Calculated properties

| crystal | system | method | remark | Bader charge of As (ground state) [e] | Bader charge of As (with the core hole, counting its charge) [e] |
|---|---|---|---|---|---|
| bare GaAs(110) | surface As atom (bonded to 3 Ga, and to Si of the adsorbate; 0.2 Å below the adsorbate-free surface's top heavy atom) beside the adsorbed product of the step SiMe3(NMe2) → SiMe3* + NMe2*, coverage 0.74 per nm² | r2SCAN on r2SCAN+rVV10 geometries | the product may have lower forms | -0.95 | -0.94 |